harmonic transition-state theory on optB88-vdW//rev-vdW-DF2 gives MoF6* + H* → MoF5* + HF* over Mo(321) at an H precoverage of 10.8 per nm² (lateral cell area: 1.11 nm²) (remark: the same calculation in rev-vdW-DF2 missed its lab check on clean surfaces' barriers; an adsorbed state may be short-lived; a ligand has nearly left the adsorbed molecule; the barrier may be too low, as DFT didn't follow the whole path; only an estimate, as no saddle converged; may be too fast, as any rise to the separated fragments isn't counted) a 200 °C forward rate constant per site at unit coverages, log10(k/s⁻¹) of -2.4, a 300 °C forward rate constant per site at unit coverages, log10(k/s⁻¹) of 0.5 and a 400 °C forward rate constant per site at unit coverages, log10(k/s⁻¹) of 2.5.